Calculated properties

AlN, boron substituting for aluminum (B_Al), charge +1, spin 1/2, about Cs symmetry, nucleus: Al with 4 N at 1.87 to 1.90 Å, 1.9 Å from the atom with the most spin by DD-PBE0 on HSE06 geometries => ²⁷Al quadrupolar coupling constant 5.46 MHz, Voronoi spin population of the atom 0.002 electrons
corundum (Al2O3), vacancy–germanium defect pair (V_Al–Ge_Al), charge -1, spin 1/2, about C1 symmetry, nucleus: Al with 6 O at 1.84 to 1.99 Å, 1.99 Å from the atom with the most spin by HSE06 => ²⁷Al quadrupolar coupling constant 4.70 MHz, asymmetry parameter η 0.56, Voronoi spin population of the atom -0.006 electrons, s-projected spin magnetization within the atom's PAW sphere -0.001 electrons, PAW-sphere p spin population of the atom -0.003 electrons, integrated d spin density inside the atomic PAW sphere -0.002 electrons
sinoite (Si2N2O), vacancy–aluminum defect pair (V_N–Al_Si), charge +1, spin 1/2, about C1 symmetry, nucleus: Al with 1 O at 1.67 Å and 2 N at 1.78 Å, part of the defect, 3.67 Å from the atom with the most spin by PBEsol on HSE06 geometries (remark: this charge is never the stable one; not fully relaxed) => ²⁷Al quadrupolar coupling constant 29.6 MHz, Voronoi spin population of the atom 0.017 electrons